Compound & Symmetry & Case & Functional & Remark & Result \\
\hline
Ca2FeSbO6 & P21/m & - & r2SCAN+U & - & calculated minimum direct band gap 2.66 eV \\
VB3C & Pmn21 & spin-paired calculation & r2SCAN meta-GGA & - & ρ_calc 4.30 g/cm³; cohesive energy Ec 6.27 eV per atom; density of states at the Fermi level 0.099 per eV per atom \\
lithium niobium selenide Li3NbSe4 & P-43m & - & the Bethe-Salpeter equation (on r2SCAN's bands) & - & BSE binding energy of the lowest singlet exciton 1.678 eV; splitting between the lowest singlet and the lowest bright exciton 286 meV; energy spacing from the lowest singlet exciton (S1) to the first nondark one 286 meV; first bright exciton's total oscillator strength 0.52 per nm³; oscillator strength of the first bright exciton along its strongest polarization direction 0.5 per nm³; energy of the lowest singlet exciton relative to the lowest triplet 274.3 meV \\
magnesium tungsten fluoride MgWF6 & R-3 & - & r2SCAN+U & - & cell volume per atom 13 Å³ per atom \\
MnTi2O4F3 & Pmmm & - & r2SCAN+rVV10 & - & cell volume per atom 12 Å³ per atom \\
ScBC3 & Pmc21 & - & DFT (PBE) & - & formation energy -0.2 eV per atom \\
Lu5Si3B & P63/mcm & - & r2SCAN meta-GGA & - & magnetization M 0.0 μB per atom \\
cesium potassium chromium chloride Cs2KCrCl5 & I4/mcm & - & DFT (PBE) & - & magnetization M 0.0 μB per atom \\
B2 NdCd & - & - & DFT (PBEsol) & - & ρ_calc 7.87 g/cm³; density of states at the Fermi level 1.46 per eV per atom \\
Th2N2S & P-3m1 & - & HSE06 hybrid DFT & - & calculated Eg 2.4 eV \\
thallium copper zirconium selenide TlCuZrSe3 & Cmcm & - & r2SCAN meta-GGA & - & magnetization M 0.0 μB per atom \\
ErPdGa2 intermetallic & Cmcm & - & DFT (PBE) & 4f levels left out & calculated Eg 0.0 eV \\
pentamagnesium digallide & Ibam & - & DFT (PBE) & - & shear elastic modulus 23 GPa; Young's modulus E 58 GPa \\
Sc2Pt3Zn intermetallic & P4/mmm & - & r2SCAN meta-GGA & - & magnetization M 0.0 μB per atom \\
La3Pd3AsP2 & P63/mmc & - & r2SCAN meta-GGA & - & ρ_calc 7.46 g/cm³; energy relative to the most stable decomposition products 6 meV atom⁻¹; cohesive energy Ec 5.17 eV per atom; density of states at the Fermi level 0.15 per eV per atom \\
MgPdBr6 & R3 & - & vdW-DF-cx & - & ρ_calc 4.62 g/cm³ \\
Y2MgGeO6 & P21/c & - & DFT (PBE) & - & formation energy -2.8 eV per atom \\
lead gallium tantalum oxide Pb2GaTaO6 & Fm-3m & - & r2SCAN meta-GGA & - & ρ_calc 10.09 g/cm³; energy relative to the most stable decomposition products 51 meV atom⁻¹; cohesive energy Ec 5.46 eV per atom \\
cesium strontium bromide & Pnma & - & DFT (PBE) & - & calculated Eg 4.5 eV \\
NaGeO(AsO4) & C2/c & - & DFT (PBEsol) & - & cell volume per atom 11 Å³ per atom \\
zinc manganese chromium oxide Zn2MnCr3O8 & C2 & - & r2SCAN meta-GGA & - & cell volume per atom 10 Å³ per atom \\
holmium oxychloride & P4/nmm & - & DFT (PBE) & - & ρ_calc 7.05 g/cm³; energy relative to the most stable decomposition products 53 meV atom⁻¹ \\
Mn4NBr5 & P1 & - & r2SCAN+U+rVV10 & - & formation energy -0.9 eV per atom \\
CaAl2Si2-type BaMg2As2 & - & - & DFT (PBE) & - & cell volume per atom 27 Å³ per atom \\
KMnPO4·H2O & Pmn21 & - & r2SCAN+U & - & ρ_calc 2.99 g/cm³ \\
potassium palladium bromide KPd3Br7 & R3 & - & r2SCAN+rVV10 & - & calculated Eg 0.5 eV \\
copper manganese oxide Cu2Mn3O8 & C2/m & - & r2SCAN+U & - & formation energy -1.5 eV per atom \\
MgPtAu4 intermetallic & Amm2 & - & r2SCAN meta-GGA & - & shear elastic modulus 45 GPa; Young's modulus E 123 GPa \\
Co7Ni intermetallic & P-6m2 & - & r2SCAN meta-GGA & - & formation energy 0.0 eV per atom \\
CsFeNbO4 & I-4 & - & r2SCAN+rVV10 & - & ρ_calc 3.95 g/cm³; cohesive energy Ec 5.67 eV per atom \\
samarium mercury silicide Sm7Hg6Si2 & I4/mmm & - & r2SCAN meta-GGA & 4f moments left out; the magnetic order is undecided & maximum local magnetic moment 0.19 μB; volume magnetization μ0M 0.04 T; magnitude of the spin polarization at the Fermi level 14 %; energy of the lowest non-ferromagnetic order relative to the ferromagnetic state -1 meV per magnetic atom \\
Cs2HfF6 & P-3m1 & - & HSEsol & - & calculated Eg 9.5 eV \\